ZrPdBi (F-43m) was studied in DFT (r2SCAN), where its bulk modulus B equals 109 GPa.
Cu₂Cd₅InS₈ (Pm) was studied in DFT (r2SCAN), where its bulk modulus B equals 63 GPa.